r2SCAN on r2SCAN+rVV10 geometries run on freestanding (110)-oriented rutile GeO2 (P42/mnm) film 6 cation layers thick, 1 Si_Ge in a bare 2×1 cell of 36 Å², dopants in the first subsurface cation layer (remark: the same calculation in r2SCAN+rVV10 missed its lab check) finished: energy change on moving Si from the middle of the film to this site (negative if favorable) = -0.057 eV per Si